Computed values

[GLLB-SC] ZnCN2 [No. 166] (remark: doubtful): m_h* (harmonic average over directions) = 0.899 mₑ
[WC] La2AuSi [Pmmm]: DOS near E_F (about ±0.2 eV) = 0.729 states/eV per atom, mean Fermi speed = 3.574 10⁵ m/s
[PBEsol] Nb2VCu [Ama2]: DOS near E_F (about ±0.2 eV) = 1.367 states/eV per atom, spin polarisation of the electronic states near the Fermi level = 8.05 %, largest local spin magnetic moment μ_spin = 0.407 Bohr magnetons
[mBEEF] AlB2-type CaSi2 [P6/mmm], at 2.5 GPa: DOS near E_F (about ±0.2 eV) = 0.439 states/eV per atom, mean Fermi speed = 7.182 10⁵ m/s